Computed values

## amorphous-phase InGaZnO₄, Zn atom (neighbours O at 1.95, 2.02, 2.04 and 2.24 Å; H at 1.82 Å; nearest metal In at 2.93 Å; 1.82 Å from the defect) at an O vacancy holding two H (charge 0; as two H on metals; the missing O was bonded to 2 In, 1 Ga and 1 Zn; nearest metals In at 2.1 Å, Zn at 2.2 Å, Ga at 2.3 Å, In at 2.6 Å and Zn at 3.0 Å)
r2SCAN results
remark: such values missed their lab check; a learned potential made the glass
quadrupole coupling C_Q of ⁶⁷Zn: -13.6 MHz
field-gradient asymmetry η: 0.85